First-principles data

With LC-ωPBE-D3(BJ)/SMD//B3LYP-D4 with no outer waters, we obtain for the aqueous conversion of [Pb(OH)2(H2O)2] (distorted seesaw, singlet) to [Pb(OH)2(H2O)] (trigonal pyramidal, singlet) (balanced by liquid water) (remark: not checked against measurements) a ΔG⦵ at 25 °C of -8.5 kJ/mol.

With PBE0-D3(BJ)/SMD//B3LYP-D4 with no outer waters, we obtain for the aqueous conversion of [Ge(C6H4O2)2(H2O)2] (octahedral, singlet, ligand bound by 4 phenolic O) to [Ge(C6H4O2)(C6H5O2)(OH)(H2O)] (trigonal bipyramidal, singlet, ligand bound by 3 phenolic O, protonated at phenolic O) (balanced by liquid water; ligand, in any protonation state: catecholate) (remark: not checked against measurements) a ΔG⦵ at 25 °C of 10.6 kJ/mol.

With ωB97M-V/SMD//B3LYP-D4 with no outer waters, we obtain for the aqueous conversion of [Mn(C2H2N3)(H2O)5]⁺ (octahedral, sextet, ligand bound by 1 ring N) to [Mn(C2H3N3)(OH)(H2O)3]⁺ (trigonal bipyramidal, sextet, ligand bound by 1 ring N, protonated at ring N) (balanced by liquid water; ligand, in any protonation state: 1,2,4-triazole) (remark: not checked against measurements) a ΔG⦵ at 25 °C of 28.4 kJ/mol.

With PBE0-D3(BJ)/SMD//B3LYP-D4 with no outer waters, we obtain for the aqueous conversion of [Zn(CH2N5)2(H2O)4] (octahedral, singlet, ligand bound by 2 ring N) to [Zn(CH2N5)2(H2O)2] (tetrahedral, singlet, ligand bound by 2 ring N) (balanced by liquid water; ligand, in any protonation state: 5-aminotetrazolate) (remark: not checked against measurements) a ΔG⦵ at 25 °C of -12.0 kJ/mol.